Calculated properties

When wurtzite ZnS doped with 41.7% Cd on the cation sites (zero external stress, random alloy modelled by one Zn28Cd20S48 SQS) is calculated with LDA (remark: not checked against measurements), the κ⊥ (static, perpendicular to c, fixed strain) is 8.96, the εzz (static, z ∥ c) at constant strain is 9.49, the electronic dielectric constant in the basal plane is 6.24 and the electronic dielectric constant along [0001] is 6.37. When wurtzite GaN with Ca on 8.33% of the cation sites and Si on 8.33% of the cation sites ((0001) film at 0% biaxial strain, one quasi-random Ga40Ca4Si4N48 cell) is calculated with PBEsol (remark: not checked against measurements), the κ⊥ (static, perpendicular to c, fixed strain) is 10.68 and the εzz (static, z ∥ c) at constant strain is 11.70.